Relaxed structures from a DFT study of In on Al's site at the Al core of the 90° Shockley partial in AlAs (F-43m)

They can include metastable forms and reference structures, such as a clean host or a free molecule. Learned potentials proposed many of the starting structures, and made any amorphous part.

The defect in the dipole's cell (Al287As288In, charge +2), relaxed in r2SCAN:
576
Lattice="19.6482 -19.728 0.0167 22.0094 19.728 -0.0284 0 0 16.0645" pbc="T T T"
As 20.443 -16.854 0.014
Al 22.733 -16.012 0.019
As 15.681 -13.566 0.012
As 22.631 -13.555 0.011
Al 18.007 -12.741 0.013
As 10.99 -10.276 0.024
As 17.98 -10.278 0.007
Al 20.301 -9.453 0.004
Al 29.54 -6.205 0.018
Al 8.656 -6.097 0.018
As 29.608 -3.74 0.013
As 8.621 -3.602 0.019
Al 3.838 -2.864 0.016
Al 1.122 0.421 0.02
As 35.476 2.827 0.01
Al 37.802 3.702 -0.012
As 30.648 6.114 0.038
As 16.71 6.161 -0.004
As 23.629 6.178 -0.006
Al 19.022 6.982 -0.007
Al 25.963 6.997 0.002
Al 32.987 6.961 0.005
As 12.156 9.438 -0.012
As 19.057 9.437 0.002
As 26.01 9.465 0
Al 14.462 10.225 0.024
Al 21.362 10.275 -0.006
Al 28.341 10.295 0.013
As 21.332 12.738 -0.009
As 28.337 12.775 -0.003
Al 16.728 13.483 -0.005
Al 23.641 13.566 -0.011
As 23.535 16.028 -0.021
Al 18.894 16.826 -0.022
As 3.478 -0.414 0.086
Al 7.96 0.548 0.065
Al 30.631 3.632 0.098
As 14.435 12.668 0.071
Al 31.927 -3.017 0.229
As 32.483 -0.61 0.745
As 34.785 -0.619 1.749
As 12.278 -3.643 1.922
As 28.85 -0.469 1.936
Al 24.361 0.432 1.926
Al 10.936 0.652 1.945
As 16.983 -16.849 2.015
Al 19.294 -16.017 2.021
As 19.175 -13.562 2.018
As 26.058 -13.492 2
Al 14.479 -12.775 2.022
Al 21.482 -12.733 2.018
As 14.478 -10.293 2.017
As 21.452 -10.276 2.01
As 28.335 -10.251 1.998
Al 16.815 -9.464 2.016
Al 30.652 -9.507 2.008
Al 9.826 -9.419 2.035
Al 23.755 -9.44 2.011
As 30.646 -7.077 2.012
As 16.862 -6.993 2.016
As 23.79 -6.986 2.003
As 9.844 -6.921 2.029
Al 19.199 -6.17 2.008
Al 26.098 -6.175 2.002
Al 12.201 -6.126 1.975
As 5.072 -3.654 2.029
As 19.331 -3.705 2.006
As 26.198 -3.715 1.993
Al 35.157 -3.05 2.016
Al 14.691 -2.889 1.994
Al 21.671 -2.864 1.993
Al 28.505 -2.927 2.011
As 15.067 -0.453 2.028
As 22.005 -0.412 1.974
Al 17.415 0.412 1.971
Al 39.333 0.429 1.97
As 4.231 2.881 2.009
As 17.712 2.86 1.988
As 24.681 2.88 1.983
As 10.882 3.043 1.992
Al 34.198 3.58 2.021
Al 20.038 3.7 1.989
Al 27.051 3.683 1.997
Al 6.468 3.802 2.003
Al 13.212 3.801 2.021
As 34.148 6.075 2.004
As 13.265 6.23 2.011
As 20.158 6.157 1.999
As 27.134 6.151 2.005
Al 8.701 7.046 1.97
Al 15.588 6.98 2.01
Al 22.475 6.999 2.001
Al 29.481 6.957 2.048
As 15.606 9.423 2.027
As 29.512 9.444 2.021
As 22.522 9.462 2.003
Al 17.906 10.247 2.01
Al 24.842 10.293 2.005
As 17.873 12.701 2.012
As 24.827 12.762 1.999
Al 20.164 13.544 1.999
Al 27.151 13.6 2.005
As 20.051 16.003 1.986
Al 22.339 16.846 1.984
As 22.009 19.301 1.986
Al 32.939 -6.303 2.121
Al 7.405 -2.796 2.055
Al 4.682 0.448 2.055
As 7.136 -0.323 2.183
As 31.763 2.782 2.153
As 32.897 -3.868 2.265
Al 31.081 0.413 2.475
As 11.784 -0.466 3.892
As 38.129 -0.427 3.92
Al 27.698 0.42 3.89
Al 35.747 0.414 3.886
As 20.447 -16.856 4.027
Al 22.739 -16.017 4.041
As 15.679 -13.575 4.024
As 22.628 -13.564 4.026
Al 18.005 -12.749 4.024
Al 24.916 -12.722 4.029
As 10.991 -10.287 4.036
As 17.983 -10.288 4.018
As 24.882 -10.276 4.018
Al 20.302 -9.46 4.017
Al 27.183 -9.476 4.011
Al 13.321 -9.432 4.022
As 20.347 -6.999 4.01
As 27.186 -7.04 4.011
As 13.349 -6.943 4.011
Al 29.502 -6.33 4.02
Al 15.706 -6.153 4.024
Al 22.661 -6.161 4.009
Al 8.681 -6.046 4.044
As 29.495 -3.912 4.003
As 36.293 -3.774 4.046
As 15.811 -3.681 4.034
As 22.788 -3.702 3.999
Al 3.814 -2.872 4.027
Al 11.162 -2.865 3.974
Al 18.186 -2.868 4.009
Al 25.105 -2.873 3.997
As 3.486 -0.416 4.013
As 18.487 -0.413 4.016
As 25.395 -0.418 3.964
Al 1.147 0.423 3.995
Al 20.863 0.421 3.989
As 28.206 2.842 4.026
As 14.307 2.875 3.988
As 21.178 2.871 3.992
As 35.454 2.854 4.008
As 7.533 3.042 4.033
Al 16.617 3.697 4.006
Al 23.517 3.709 3.99
Al 37.798 3.693 3.988
As 16.711 6.15 4.016
As 23.635 6.172 4.002
As 9.838 6.295 3.987
Al 32.988 6.949 4.019
Al 12.147 7.044 4.021
Al 19.02 6.975 4.01
Al 25.968 6.997 4.009
As 19.054 9.429 4.013
As 12.149 9.472 4.016
As 26.018 9.47 4.01
Al 14.468 10.214 4.044
Al 21.358 10.27 4.011
Al 28.35 10.307 4.022
As 21.325 12.73 4.006
As 28.359 12.796 4.012
Al 16.729 13.498 4.029
Al 23.632 13.559 4.004
As 23.519 16.019 3.992
Al 18.892 16.847 3.984
As 8.7 -3.523 4.056
Al 14.076 0.423 4.062
Al 30.618 3.624 4.148
Al 9.802 3.876 4.053
As 30.643 6.106 4.08
As 14.454 12.647 4.087
Al 31.706 -3.041 4.267
Al 8.04 0.662 4.328
As 31.189 -0.623 4.801
Al 10.333 0.637 5.511
As 28.875 -0.613 5.772
As 34.816 -0.483 5.927
Al 39.317 0.416 5.936
As 16.961 -16.86 6.026
Al 19.279 -16.031 6.034
As 19.166 -13.574 6.033
Al 14.515 -12.739 6.035
Al 21.475 -12.744 6.036
As 14.497 -10.27 6.025
As 21.444 -10.286 6.028
As 28.331 -10.245 6.026
Al 16.83 -9.458 6.025
Al 23.746 -9.45 6.024
Al 30.645 -9.486 6.045
Al 9.828 -9.424 6.045
As 30.644 -7.051 6.05
As 16.878 -6.995 6.016
As 23.776 -6.998 6.02
As 9.843 -6.929 6.046
Al 19.209 -6.168 6.015
Al 26.083 -6.203 6.02
Al 12.193 -6.1 6.035
As 26.159 -3.753 6.014
As 5.012 -3.708 6.032
As 19.343 -3.707 6.004
Al 28.469 -3.032 5.999
Al 21.679 -2.864 6.006
Al 35.135 -2.946 6.036
As 22.005 -0.413 5.988
Al 24.334 0.443 5.982
As 4.203 2.876 6.041
As 17.733 2.861 6.01
As 24.662 2.89 6.006
As 10.969 2.969 5.973
Al 20.052 3.696 6.005
Al 27.021 3.704 6.01
Al 13.258 3.758 6.006
As 13.285 6.2 6.005
As 20.164 6.156 6.015
As 27.123 6.166 6.023
As 34.196 6.153 6.026
Al 8.693 7.048 6.01
Al 15.594 6.983 6.029
Al 22.479 6.989 6.012
As 15.611 9.426 6.049
As 22.517 9.451 6.017
As 29.507 9.455 6.036
Al 17.913 10.241 6.024
Al 24.835 10.273 6.018
As 17.884 12.69 6.025
As 24.804 12.736 6.012
Al 20.168 13.553 6.013
Al 27.122 13.561 6.016
As 20.052 16.016 5.996
Al 22.341 16.855 5.999
As 22.03 19.314 5.974
As 26.051 -13.506 6.052
Al 32.948 -6.294 6.107
As 12.254 -3.608 6.05
Al 7.318 -2.824 6.051
Al 14.667 -2.819 6.055
As 6.755 -0.417 6.122
Al 4.479 0.419 6.078
Al 17.365 0.415 6.052
Al 34.276 3.69 6.052
Al 6.457 3.779 6.068
Al 29.468 6.976 6.064
As 32.915 -3.855 6.194
As 14.977 -0.365 6.173
As 31.942 2.832 6.172
Al 32.6 0.455 6.488
As 10.194 -0.421 7.747
As 25.547 -0.41 7.934
Al 27.934 0.425 7.905
Al 35.975 0.394 7.888
As 20.428 -16.86 8.049
As 15.682 -13.57 8.046
As 22.626 -13.559 8.046
Al 18.008 -12.748 8.044
Al 24.907 -12.686 8.044
As 17.984 -10.286 8.035
As 24.893 -10.239 8.036
Al 13.327 -9.45 8.036
Al 20.303 -9.455 8.035
Al 27.198 -9.43 8.031
As 13.375 -6.975 8.016
As 20.346 -6.992 8.027
As 27.228 -6.981 8.033
Al 15.725 -6.171 8.022
Al 22.662 -6.155 8.027
Al 29.539 -6.201 8.05
As 36.288 -3.796 8.024
As 15.861 -3.712 8.009
As 22.795 -3.691 8.017
As 29.608 -3.736 8.045
Al 18.219 -2.878 8.016
Al 25.117 -2.856 8.015
Al 10.838 -2.808 7.955
As 18.584 -0.434 7.992
As 38.285 -0.436 7.98
Al 20.9 0.425 7.992
As 35.476 2.826 8.043
As 7.62 2.883 8.027
As 21.188 2.876 8.015
As 28.234 2.864 7.998
As 14.4 3.018 8.016
Al 23.519 3.717 8.016
Al 37.803 3.698 8.021
Al 9.863 3.796 7.984
Al 16.687 3.764 8.022
As 9.845 6.233 7.994
As 16.752 6.202 8.033
As 23.63 6.174 8.025
Al 12.153 7.004 8.013
Al 19.051 7.007 8.027
Al 25.961 6.987 8.034
Al 32.987 6.96 8.037
As 12.154 9.438 8.02
As 19.069 9.456 8.035
As 25.998 9.45 8.031
Al 21.37 10.284 8.026
Al 28.326 10.27 8.045
As 21.329 12.742 8.023
As 28.302 12.737 8.03
Al 16.729 13.485 8.027
Al 23.636 13.564 8.022
As 23.52 16.023 8.012
Al 18.897 16.828 8.01
Al 22.717 -16.019 8.058
As 10.99 -10.279 8.057
Al 8.611 -6.143 8.055
As 8.522 -3.682 8.06
Al 3.818 -2.87 8.051
As 3.451 -0.421 8.119
Al 1.11 0.415 8.054
Al 7.911 0.41 8.105
Al 30.63 3.631 8.129
As 30.647 6.112 8.07
Al 14.459 10.226 8.057
As 14.436 12.67 8.104
Al 31.928 -3.015 8.261
Al 13.961 0.622 8.256
As 32.485 -0.609 8.778
Al 11.646 0.628 9.402
As 34.788 -0.619 9.782
As 12.269 -3.591 9.895
As 26.058 -13.518 10.03
As 14.48 -10.297 10.047
As 21.451 -10.276 10.044
As 28.331 -10.254 10.029
Al 16.819 -9.473 10.042
Al 30.647 -9.503 10.034
Al 23.752 -9.436 10.044
As 30.644 -7.073 10.042
As 16.871 -7.006 10.033
As 23.788 -6.981 10.036
Al 19.203 -6.172 10.035
Al 26.096 -6.17 10.037
Al 12.198 -6.083 9.988
As 19.343 -3.707 10.029
As 26.195 -3.71 10.027
Al 35.158 -3.05 10.049
Al 21.679 -2.86 10.022
Al 28.503 -2.925 10.044
Al 14.712 -2.841 9.993
As 28.844 -0.467 9.968
As 15.288 -0.443 10.011
As 22.026 -0.409 9.995
Al 17.557 0.409 10.028
Al 24.374 0.434 9.954
Al 39.339 0.428 10.011
As 4.22 2.869 10.04
As 10.963 2.949 9.969
As 17.764 2.868 10.025
As 24.685 2.883 10.017
Al 20.069 3.709 10.029
Al 27.054 3.684 10.03
Al 6.472 3.765 10.001
Al 13.229 3.815 9.996
As 34.147 6.074 10.037
As 13.294 6.245 10.031
As 20.176 6.165 10.034
As 27.136 6.152 10.039
Al 8.697 7.04 9.991
Al 15.605 6.999 10.039
Al 22.486 7.002 10.035
As 22.523 9.463 10.036
Al 17.913 10.258 10.043
Al 24.841 10.287 10.039
As 17.876 12.71 10.046
As 24.816 12.752 10.034
Al 20.167 13.548 10.034
Al 27.136 13.585 10.039
As 20.051 16.007 10.022
Al 22.339 16.848 10.022
As 22.018 19.304 10.036
As 16.98 -16.851 10.051
Al 19.291 -16.02 10.059
As 19.174 -13.564 10.053
Al 14.479 -12.778 10.054
Al 21.48 -12.735 10.052
Al 9.829 -9.415 10.068
As 9.848 -6.919 10.056
As 5.04 -3.677 10.063
Al 7.36 -2.805 10.098
Al 4.644 0.427 10.106
Al 34.197 3.579 10.053
Al 29.483 6.957 10.082
As 15.615 9.439 10.06
As 29.515 9.443 10.054
Al 32.938 -6.302 10.153
As 7.023 -0.354 10.242
As 31.761 2.783 10.185
As 32.897 -3.867 10.297
Al 31.077 0.413 10.506
As 11.81 -0.399 11.702
Al 14.109 0.392 11.947
Al 27.697 0.421 11.926
Al 35.747 0.414 11.92
Al 24.918 -12.724 12.047
As 24.882 -10.277 12.047
Al 20.301 -9.458 12.05
Al 27.183 -9.477 12.041
Al 13.32 -9.426 12.045
As 20.346 -6.996 12.043
As 27.185 -7.04 12.044
As 13.35 -6.936 12.019
Al 15.715 -6.169 12.034
Al 22.659 -6.157 12.042
As 29.493 -3.912 12.035
As 15.835 -3.709 12.016
As 22.787 -3.697 12.034
Al 18.206 -2.873 12.033
Al 25.104 -2.869 12.032
Al 11.206 -2.779 11.957
As 25.393 -0.414 12.003
As 38.128 -0.427 11.957
Al 20.934 0.423 12.035
As 14.316 2.865 11.983
As 21.196 2.877 12.038
As 35.454 2.854 12.042
As 7.56 3.015 12.034
Al 16.617 3.694 12.017
Al 23.529 3.715 12.031
Al 37.797 3.693 12.023
Al 9.838 3.835 11.966
As 16.719 6.149 12.042
As 23.642 6.177 12.04
As 9.848 6.266 11.991
Al 19.025 6.977 12.039
Al 25.974 7.002 12.044
Al 12.145 7.053 12.018
As 19.057 9.432 12.046
As 12.147 9.48 12.04
As 26.023 9.475 12.044
Al 21.36 10.271 12.044
As 21.327 12.732 12.041
As 28.368 12.804 12.041
Al 23.634 13.559 12.04
As 23.52 16.019 12.032
Al 18.892 16.848 12.02
As 20.448 -16.856 12.065
Al 22.741 -16.02 12.066
As 15.678 -13.575 12.058
As 22.629 -13.566 12.06
Al 18.004 -12.748 12.058
As 10.992 -10.285 12.069
As 17.982 -10.287 12.052
Al 29.501 -6.33 12.052
Al 8.693 -6.027 12.065
As 36.293 -3.772 12.08
As 8.731 -3.504 12.068
Al 3.816 -2.874 12.066
As 3.496 -0.417 12.095
As 18.599 -0.428 12.064
Al 1.154 0.422 12.055
As 28.206 2.844 12.062
As 30.644 6.108 12.115
Al 32.988 6.951 12.052
Al 14.468 10.218 12.073
Al 28.355 10.314 12.054
As 14.454 12.65 12.12
Al 16.73 13.5 12.063
Al 30.618 3.626 12.182
Al 31.705 -3.041 12.299
Al 8.059 0.625 12.304
As 31.187 -0.623 12.833
Al 10.409 0.685 13.353
As 28.874 -0.614 13.806
As 16.873 -6.991 14.047
Al 12.204 -6.104 14.047
As 26.157 -3.753 14.048
As 19.342 -3.709 14.042
As 12.281 -3.613 14.033
Al 28.468 -3.033 14.033
Al 14.699 -2.899 14.035
Al 21.68 -2.864 14.045
As 15.093 -0.47 13.985
As 34.812 -0.483 13.958
Al 24.344 0.445 14.032
Al 39.313 0.418 13.974
As 17.714 2.862 14.04
As 24.668 2.892 14.047
As 10.954 2.999 13.961
Al 20.044 3.698 14.041
Al 27.024 3.708 14.048
Al 6.472 3.793 14.042
Al 13.231 3.797 13.95
As 13.28 6.228 14.011
As 20.16 6.157 14.049
Al 8.708 7.037 14.012
Al 15.594 6.985 14.046
Al 22.478 6.993 14.047
As 24.818 12.746 14.046
Al 20.168 13.552 14.047
Al 27.14 13.575 14.045
As 20.053 16.015 14.031
Al 22.342 16.855 14.036
As 22.024 19.313 14.019
As 16.964 -16.858 14.061
Al 19.282 -16.027 14.069
As 19.166 -13.57 14.068
As 26.06 -13.498 14.072
Al 14.513 -12.735 14.066
Al 21.475 -12.741 14.066
As 14.494 -10.265 14.052
As 21.443 -10.284 14.061
As 28.337 -10.254 14.051
Al 16.829 -9.455 14.058
Al 30.648 -9.487 14.073
Al 9.831 -9.416 14.077
Al 23.746 -9.45 14.053
As 30.644 -7.053 14.082
As 23.774 -6.997 14.052
As 9.852 -6.917 14.07
Al 32.948 -6.294 14.14
Al 19.207 -6.17 14.05
Al 26.083 -6.204 14.053
As 5.047 -3.69 14.065
Al 35.133 -2.946 14.068
Al 7.372 -2.832 14.07
As 22.021 -0.415 14.054
Al 4.544 0.431 14.136
Al 17.439 0.415 14.054
As 4.225 2.88 14.068
Al 34.275 3.691 14.084
As 27.127 6.171 14.059
As 34.196 6.155 14.059
Al 29.471 6.982 14.098
As 15.612 9.427 14.079
As 22.521 9.454 14.051
As 29.511 9.464 14.069
Al 17.913 10.241 14.055
Al 24.841 10.281 14.051
As 17.885 12.69 14.058
As 32.914 -3.856 14.227
As 6.87 -0.41 14.194
As 31.941 2.832 14.205
Al 32.597 0.455 14.519
As 10.855 -0.324 15.79
Al 27.937 0.424 15.942
Al 35.969 0.395 15.919
As 13.373 -6.974 16.045
Al 25.116 -2.859 16.05
Al 10.996 -2.824 16.011
As 25.551 -0.413 15.979
As 38.275 -0.438 16.01
Al 20.878 0.423 16.043
In 13.755 0.484 16
As 21.175 2.874 16.05
As 28.236 2.863 16.033
As 14.251 3.048 16.027
Al 16.616 3.711 16.047
Al 9.861 3.829 15.971
As 9.851 6.252 16.025
Al 12.161 7.007 16.037
Al 24.912 -12.682 16.067
As 24.896 -10.238 16.064
Al 13.328 -9.45 16.066
Al 27.204 -9.437 16.057
As 20.343 -6.991 16.064
As 27.23 -6.987 16.062
Al 15.724 -6.173 16.06
Al 22.661 -6.158 16.062
As 36.286 -3.798 16.056
As 15.849 -3.709 16.053
As 22.793 -3.695 16.055
Al 18.212 -2.887 16.052
As 18.544 -0.436 16.052
As 7.612 2.96 16.056
Al 23.513 3.719 16.051
